First-principles data

## NaLiSn2Br6 [R3], constrained to the NaLiSn2Cl6 lattice
HISS+SOC results
computed band gap: 3.15 eV

## Hf2ZrTi3Al6 [C2/m]
DFT (r2SCAN) results
near-Fermi-level density of states (DOS, window half-width ≈ 0.4 eV): 0.745 states/eV per atom
highest Γ-point phonon frequency of the simulation cell: 321.1 cm^-1
energy of mixing ΔE_mix (reference states: HfTiAl2 and ZrTiAl2, both in space group P4/mmm): 0.220 meV per atom